Calculated properties

PET-OMat-S (machine-learned potential) gives the (100) face of tetragonal yttrium iron chromium silicide (YFeCrSi$_2$) (space group #119) (film thickness 5.8 Å) a surface energy of 1.93 J/m2. PBEsol+DMFT predicts that Mn substituting for Mg in MgTb (space group Pm-3m) (25% Mn) has a largest lasting moment of a d shell in the paramagnet of 3.595 μB and a largest instantaneous moment of a d shell of 3.721 μB. r²SCAN+SOC predicts that a monoclinic As$_5$BiY$_6$(010) slab (space group #12) (film thickness 18.6 Å) has a work function of 3.66 eV. DFT-PBEsol gives a monazite-type O$_4$SeSr(001) slab (film thickness 10.4 Å) an ionization potential of 7.44 eV.